formula & symmetry & system & functional & result \\
\hline
Ho5SiS5 & C2/m & (001) surface & r2SCAN meta-GGA & workfunction 3.87 eV \\
MgZnSiTe4 & I-4 & - & r2SCAN meta-GGA & mass per unit volume 4.75 g/cc; decomposition energy ΔE$_d$ (compound minus competing phases) 32 meV/atom; cohesive energy E$_c$ 2.89 eV per atom \\